DFT-r2SCAN gives a Se-site vacancy complexed with H at an interstitial site (V_{Se}–H_{i}) in 2H-tungsten diselenide (2H, expt. lattice constants, q = 0, Cs defect symmetry) an average H–W bond length over 2 bonds to the defect H of 1.908 angstrom and a net integrated spin magnetization of 1 μB.

r2SCAN+rVV10 with PBEsol's Born charges and ε∞ gives a CaTiO3-based perovskite alloy with 1 Na on the Ca sublattice and 1 F on the O sublattice per 8 formula units (most stable configuration found, fully relaxed, Pm symmetry, pseudocubic a ≤ b ≤ c, clamped single-domain values at 0 K) (remark: this method missed its lab check; the perovskite cell's tilts and polarity may come from its cation order; the cell is polar, so this may be a frozen ferroelectric's response; r2SCAN+rVV10 overestimates undoped CaTiO3's permittivity) a differential permittivity along b averaged over fields from −1 to +1 MV/cm of 129, a P(1 MV/cm) − P(0) along b of 11.31 μC/cm2 and a stored energy density ∫E dP from 0 to 1 MV/cm along b of 4.58 J/cm³.

r2SCAN+rVV10 predicts that a C atom (in C5HF6O2; bonded to 3 F and C; C-F 1.32 to 1.35 Å, C-C 1.55 Å) of reacted hexafluoroacetylacetone (enol) (split into C5HF6O2 (on In) and H (on O)) on hydroxylated (111) surface of bixbyite-type In2O3 with a bridging OH coverage of 3.4 nm⁻² (adsorption density 0.56 nm⁻²) (remark: other products may be lower) has a height above the topmost non-hydrogen atom of the adsorbate-free surface of 2.1 angstrom.

LC-ωPBE-D3(BJ)/SMD//B3LYP-D4 gives the aqueous oxidation of the Ge-H bond of GeH2(GeH3)-H (a cluster model of germanium) by H2SO5 (3 further explicit waters, etchant at 1 mol/L, its parts already together, one-step oxidation) (remark: this method missed its lab check; the change with temperature is unreliable; B3LYP-D4 and ωB97M-V disagree, so the saddle may be misplaced; ωB97M-V's barriers for Ge and SiGe are far above those from measured etch rates) a lg(k/s⁻¹) per bond from Eyring theory at 80 °C and c(preassociated etchant) = 1 mol/L of -8.9 and a lg(k/s⁻¹) per bond from Eyring theory at 130 °C and c(preassociated etchant) = 1 mol/L of -7.2.

DFT-PBEsol gives the band of the bend of OH bonded to Hf (one mode per cell) at the reacting site before the step O-H* + MoOCl4 → O-MoOCl3* + HCl on hydroxylated monoclinic HfO2(-111) with terminal and bridging OH densities of 2.3 and 2.3 nm⁻² respectively (A_cell = 1.3 nm²) (remark: such values missed their lab check in r2SCAN+rVV10; other bonds also changed, which the equation doesn't show) a harm. freq. of 689 cm⁻¹.

harmonic transition-state theory on r2SCAN+rVV10//rev-vdW-DF2 gives the surface reaction Ti(CH3)Cl3_ads → Ti(CH3)Cl2_ads + Cl_ads on TiN(100), N/Ti termination (remark: the same calculation in rev-vdW-DF2 missed its lab check on barriers) a base-10 logarithm of the forward reaction rate constant in s⁻¹ at 200 °C of 1.3, a base-10 logarithm of the forward reaction rate constant in s⁻¹ at 300 °C of 3.5, a base-10 logarithm of the forward reaction rate constant in s⁻¹ at 400 °C of 5.0, a 300 °C reverse rate constant per site at unit coverages, log10(k/s⁻¹) of 10.1 and a log10 of the reaction probability per incident gas molecule at 300 °C of 0.0.

B3LYP-D4/C-PCM gives the first intermediate in the aqueous cleavage of the Ga-P bond of Ga(OH)2(H2O)-PH2 (a cluster model of GaP) by H3PO4 (no further explicit waters, etchant at 1 mol/L, a path on which the metal first binds the new group; at this point: with the bond whole and a new group other than water on the metal) a length of the Ga–P bond to the leaving group of 2.315 angstrom.

DFT-r2SCAN predicts that Be replacing B complexed with C replacing B (Be_{B}–C_{B}) in h-boron nitride (at the measured lattice, charge -1, Cs symmetry, atom: the defect's C, with 3 N as neighbours) has a maximum eigenvalue of the atom's 3×3 on-site Hessian block (all other atoms frozen) of 62.4 eV/Å², a second-largest eigenvalue of the single-atom Hessian (all other atoms frozen) of 53.0 eV/Å² and a lowest eigenvalue of the single-atom Hessian (all other atoms frozen) of 0.44 eV/Å².

PBEsol on HSE06 geometries predicts that Zn replacing Al complexed with Zn replacing Al (Zn_{Al}–Zn_{Al}) in alpha-aluminium oxide (charge 0, spin 1, about Ci symmetry, nucleus: Zn with 6 O at 1.91 to 2.16 Å, part of the defect, 1.98 Å from the atom with the most spin, mean of 2 alike) (remark: HSE06, which gave the structure, may spread the hole too far; the isotropic part lacks core polarization) has an isotropic hyperfine coupling constant of ⁶⁷Zn of -16.6 MHz and an axial hyperfine parameter b(⁶⁷Zn) (where A∥ = a + 2b) of 1.59 MHz.

DFT-r2SCAN gives an O vacancy holding one H in amorphous In-Ga-Sn oxide (In:Ga:Sn = 4:1:1) (charge -1, with H bonded to In at 1.84 Å, In at 2.13 Å, and 2.65 Å from the nearest O) (remark: a learned potential made the glass; this method's wavenumbers just missed their lab check) an ω_max of H (harmonic) of 1426 cm⁻¹ and a H Bader charge of -0.46 e.

DFT-PBEsol gives Si_{i} diffusion in rhombohedral perovskite lanthanum aluminum oxide (path: the lowest for long-range travel, charge 0) (remark: depends on the cell's size; not checked against measurements) a migration barrier of 1.72 eV.

DFT-r2SCAN gives a (1 0 0)-oriented surface of nickel monosilicide (NiSi) (Pnma) (MnP-type structure, axes b < a < c, 15.3 Å slab, with a stepped cut in a cell of 6.49 × 6.49 Å at 118°, on one of the slab's two faces, for the Si atom 0.35 Å below the outermost atom) (remark: may depend on the slab's thickness) a Bader charge of 0.37 e and a minimum Si-Ni distance of 2.243 angstrom.